- Ti5TaN6 (space group C2/m): DFT-r2SCAN modulus of rigidity 194 GPa, Young modulus 481 GPa
- B19 MoIr (space group Pmma): r²SCAN+DMFT at 600 K with a fixed double counting share of the density of states projected onto magnetic ions at the poorer gap edge in dynamical mean-field theory (0 if there is no gap or a wide band sets it) 0.00 %
- orthorhombic Sr3SiO (space group Pnma): r²SCAN+rVV10 total magnetic moment per atom 0.00 μB/atom
- epsilon-Fe5Al8, (110) slab: DFT-r2SCAN surface formation energy 1.50 J/m^2
- orthorhombic CaTi2O4 (space group Cmcm), double counting: following, bands: pbesol, kelvin: 600: PBEsol+DMFT at 600 K with no U on the anions, paramagnetic DMFT bandgap E_g in the PM phase 0.0 eV, m*/m_DFT from DMFT 1.33, DMFT Sommerfeld coefficient per mole of formula units 7.5 mJ/(mol K²), largest screened local moment along one axis from paramagnetic DMFT 0.18 μ_B, maximum instantaneous local moment along a single axis (DMFT) 1.412 μ_B
- Li3CuV4O12 (space group C2): DFT-r2SCAN density 3.10 g/cm³, decomposition energy (negative if stable) 5 meV/atom, atomisation energy per atom 5.45 eV atom⁻¹
- hexagonal LaPdPt3B (space group P6/mmm): DFT-r2SCAN compression modulus 175 GPa
- cubic Fe10AlB3 (space group Fm-3m): DFT-r2SCAN calculated bandgap energy 0.00 eV